Simulation summary

Crystal, Symmetry, System, Functional, Calculated largest eigenvalue gap in the neighborhood of the Fermi level [eV], Calculated HOMO-LUMO energy gap ΔE_HL [eV]
rhombohedral NaScAg2Cl6, R3, "Au_Ag (site 2 of 2), 1 in 8", MS1, 2.981, 2.981
InAl3PAs3, Pm, "neutral P interstitial, 32-atom cell", HSE, 0.486, 0.000
monoclinic Li3AlGa2O6, Cm, "neutral Vac_O (site 3 of 4), 36-atom cell", DD-r2SCANH, 4.492, 4.492
InNbO4, P2/c, "Na substituting for In, 1 in 4", r2SCAN+rVV10, 3.361, 0.000